{"formula": "MgTiN₂", "sg": "#166", "xc": "DFT (PBEsol)", "bulk modulus K [GPa]": 213}